Calculated properties

With SevenNet-0 (machine-learned potential), we obtain for trigonal Al5InN6 (P-3m1, no. 164) (+3.6% shear strain between [1-100] and [0001]) a strain energy of 5.041 meV atom⁻¹ and a τ of 4.944 GPa.
Calculations on rhombohedral Sr2NCl (R-3m, no. 166) (+1% biaxial strain in the (0001) plane) with DFT (PBEsol) yield a strain energy of 1.496 meV atom⁻¹ and an average in-plane stress (tensile positive) of 1.117 GPa.
With DFT (PBEsol), we obtain for ilmenite-type ZnTiO3 (R-3, no. 148) (+2.4% biaxial strain in the (11-20) plane) a strain energy of 9.180 meV atom⁻¹ and an average in-plane stress (tensile positive) of 5.990 GPa.
Calculations on MgZnSe2 (P63mc) (+3.6% biaxial strain in the (0001) plane) with DFT-LDA (remark: doubtful) yield a strain energy of 18.25 meV atom⁻¹.
Calculations on monoclinic Au9HgSn2 (C2, no. 5) (+3% biaxial strain in the (001) plane, other dimensions held) with r2SCAN meta-GGA (remark: doubtful) yield a strain energy of 19.07 meV atom⁻¹.
With r2SCAN meta-GGA, we obtain for Sc2InAl2N5 (R-3m) (+2% uniaxial strain along [0001]) a strain energy of 6.062 meV atom⁻¹ and a σ_uniaxial (tensile > 0) of 9.386 GPa.
With rev-vdW-DF2, we obtain for trigonal InGa3Se3S (P3m1, no. 156) (+2% biaxial strain in the (0001) plane, other dimensions held) a strain energy of 5.940 meV atom⁻¹ and an average in-plane stress (tensile positive) of 1.927 GPa.
Calculations on rhombohedral Hf4CN3 (R-3m, no. 166) (+3% uniaxial strain along [0001], other dimensions held) with DFT (PBEsol) (remark: doubtful) yield a strain energy of 14.69 meV atom⁻¹.
With MACE-MPA-0 (machine-learned potential), we obtain for tetragonal SnSi2Ge3 (I-4m2, no. 119) (+3.6% shear strain between [100] and [001]) a strain energy of 3.272 meV atom⁻¹ and a τ of 1.224 GPa.
Calculations on zinc blende GaSb (F-43m, no. 216) (+3% uniaxial strain along [111]) with TPSS yield a strain energy of 6.772 meV atom⁻¹ and a σ_uniaxial (tensile > 0) of 2.573 GPa.
Calculations on monoclinic PtPdF8 (C2, no. 5) (-1% uniaxial strain along [100]) with DFT (PBE) yield a strain energy of 0.188 meV atom⁻¹ and a σ_uniaxial (tensile > 0) of -0.251 GPa.
With PET-OMat-S (machine-learned potential), we obtain for rhombohedral ordered NiGe0.25Si0.75 (R3, no. 146) (+1.2% biaxial strain in the (0001) plane) a strain energy of 1.843 meV atom⁻¹ and an average in-plane stress (tensile positive) of 2.080 GPa.